{"formula": "weberite-type La3TaO7", "case": "-2% uniaxial strain along [010]", "xc": "DFT-r2SCAN", "volume per atom [A^3/atom]": 15}